First-principles data

crystal  space group  method  result
rock salt LiI  -  HSE06  ω_max(Γ) with LO-TO splitting 275 cm⁻¹; Γ-point LO phonon wavenumber 275 cm⁻¹
EuIrGa2  Cmcm  r2SCAN  Ir quadrupolar coupling constant CQ (absolute value) 293 MHz; Ir NQR frequency ν_NQR (highest line) 147 MHz